Relaxed structures from a DFT study of the gas-phase oxidative addition RuH2(PF3)3 + SiH2Cl2 → RuH3(SiHCl2)(PF3)3

They can include metastable forms and fragments. Learned potentials proposed many of the starting structures.

An intermediate (2 Cl, 9 F, 4 H, 3 P, 1 Ru and 1 Si atoms, singlet), relaxed in ωB97X-D3(BJ):
20
pbc="F F F"
Ru 0.056 -0.075 -0.003
F -2.326 1.514 1.65
P -1.38 0.274 1.667
F -2.439 -0.827 1.938
F -0.822 0.428 3.111
F -1.228 2.807 -0.963
P -0.711 1.425 -1.467
F 0.255 1.931 -2.574
F -1.919 1.031 -2.36
F 3.135 0.385 0.875
P 1.772 1.118 0.747
F 2.248 2.356 -0.071
F 1.726 1.776 2.157
H 1.118 -0.486 -1.184
H 0.639 -1.255 0.977
Cl -0.183 -2.549 -2.752
Si 0.314 -2.295 -0.762
H -1.111 -1.065 -0.599
H 1.684 -2.823 -0.661
Cl -0.828 -3.67 0.274

The reactants' complex (2 Cl, 9 F, 4 H, 3 P, 1 Ru and 1 Si atoms, singlet), relaxed in ωB97X-D3(BJ):
20
pbc="F F F"
Ru -0.285 -0.153 0.313
F -3.013 1.473 -0.496
P -2.453 0.28 0.353
F -3.12 0.65 1.716
F -3.491 -0.801 -0.094
F 0.658 -3.2 -0.086
P -0.341 -2.139 -0.633
F -0.031 -2.311 -2.158
F -1.631 -3.012 -0.562
F 1.192 2.565 1.369
P 0.351 1.321 1.812
F 1.292 0.806 2.939
F -0.68 2.06 2.722
H -0.475 -1.045 1.604
H 1.314 -0.522 0.426
Cl 0.224 1.222 -1.749
Si 2.235 0.694 -1.719
H 2.341 -0.755 -1.914
H 2.847 1.245 -0.506
Cl 3.067 1.621 -3.336

A free molecule (2 Cl, 9 F, 4 H, 3 P, 1 Ru and 1 Si atoms, singlet), relaxed in ωB97X-D3(BJ):
20
pbc="F F F"
Ru -0.007 -0.076 0.062
Cl 0.712 -3.581 -0.908
Si -0.577 -2.363 0.152
H -0.593 -2.947 1.503
Cl -2.458 -2.772 -0.599
F 2.639 1.704 -0.811
P 1.723 0.509 -1.217
F 1.436 0.927 -2.689
F 2.821 -0.555 -1.481
F 0.181 0.386 3.262
P 0.51 1.06 1.902
F 2.001 1.417 2.17
F -0.117 2.461 2.174
F -2.525 0.774 -1.823
P -1.517 1.33 -0.785
F -1.058 2.606 -1.556
F -2.522 2.001 0.195
H -0.363 -1.041 -1.218
H -1.272 -0.637 0.944
H 0.987 -1.202 0.723

A free molecule (2 Cl, 9 F, 4 H, 3 P, 1 Ru and 1 Si atoms, singlet), relaxed in ωB97X-D3(BJ):
20
pbc="F F F"
Ru 0.098 -0.018 0.018
Cl 2.407 -0.714 -2.792
Si 1.965 -1.185 -0.829
H 3.225 -0.95 -0.107
Cl 1.744 -3.239 -0.796
F -3.095 -0.763 0.413
P -1.638 -1.22 0.732
F -1.74 -2.689 0.247
F -1.798 -1.459 2.261
F -1.88 2.486 -0.825
P -1.009 1.32 -1.383
F -0.196 2.113 -2.44
F -2.064 0.675 -2.327
F 1.614 1.344 2.535
P 0.289 1.39 1.728
F 0.243 2.92 1.441
F -0.715 1.345 2.918
H 0.107 -1.046 -1.262
H 0.976 -1.049 0.946
H 1.467 0.738 -0.478
